At the r²SCAN level, the point defect Pt_Si in orthorhombic silicon carbodiimide nitride (Si2CN4) (space group Aea2, orthorhombic) shows a Bader charge on Pt for defect charge state q = -4 of -0.33 e. At the r²SCAN level, the point defect Pt_Al in cubic gallium aluminum phosphide (GaAl3P4) (space group P-43m, cubic) (atomically ordered alloy) shows a Bader charge on Pt for defect charge state q = +2 of -0.23 e and a Bader charge on Pt for defect charge state q = -2 of -0.41 e.